Simulation summary

Q: What does RPBE give for Ti₅O₄(130) surface (space group I4/m) (remark: on (130), with the saddle 1.62 eV below the gas)?
A: The E_a(N₂(g) dissociative adsorption, RPBE) is 0.00 eV.